DFT results

Crystal  Space group  Case  Theory  Remark  Result
Ca₆GeO₈  #225  -  r2SCANh  -  calculated bandgap 4.10 eV
Y3AlPo6  Cmc21  (110) surface  r2SCAN meta-GGA  -  E_surf 0.32 J/m^2
Heusler ScNi₂Sn  -  -  r2SCAN meta-GGA  -  lowest principal value of ρe-ph at 300 K from the r2SCAN functional 42.13 μΩ·cm; ratio of the largest to the smallest principal resistivity calculated with r2SCAN 1.00; electrical resistivity due to phonon scattering at 77 K, calculated with Ziman's formula and the r2SCAN functional 8.34 μΩ·cm; temperature coefficient of the phonon-limited resistivity at 300 K in r2SCAN 0.347 % per K; Drude relaxation time at 300 K (r2SCAN) 7.4 fs; Drude plasma frequency calculated with r2SCAN 3.95 eV
Mo2CrB6P12  P-62m  (11-23) surface, no spin  r2SCAN meta-GGA  may be polar  E_surf 1.78 J/m^2
Sm8Si4O14Te5Se  I41/amd  -  r2SCANh  -  calculated density 6.78 g/cm^3
Rb₁₂WO₆  #148  -  r2SCAN meta-GGA  -  bulk modulus B 4 GPa
Mg₃H₄O  #156  -  r2SCAN+rVV10  -  volume per atom 10.5 Å³/atom
ordered K₀.₅Na₀.₅SnCl₃  #146  -  r2SCAN meta-GGA  -  electronic dielectric constant 3.30